crystal; system; theory; remark; grafting density giving the lowest per-molecule energy (of 3.06, 3.57 and 4.29) [molecules/nm²]
bare TiC(100) surface; ordered monolayer of the phosphonic acid C6H7O3P (R-PO(OH)2 → RPO3H* + ½ H2, R = phenyl); r2SCAN+rVV10 on rev-vdW-DF2 geometries; this kind of calculation missed its lab check; 3.57